According to r2SCAN+rVV10, TlCuPt2O4 (space group C2/m) has a ΔHf of -0.72 eV/atom. At the DFT (r2SCAN) level, PtAu3 (space group R-3m) shows a ΔHf of 0.01 eV/atom. At the r2SCAN+D4 level, (POCl3)(Cl2)2 (space group Cm) shows a ΔHf of -0.75 eV/atom. According to DFT (r2SCAN), BeAl2S4 (space group P-42m) has a ΔHf of -1.23 eV/atom.